Simulation summary

With r²SCAN+rVV10, we obtain for Cl8 H2 Hf1 Rb1 (P-1) an electron effective mass of 15.00 m_0.
With r²SCAN+U shifted to the HSE06 gap, we obtain for ilmenite-type MnSnO3 a refractive index at 589 nm (E ⊥ c) of 2.04 and a nc(589 nm) of 1.99.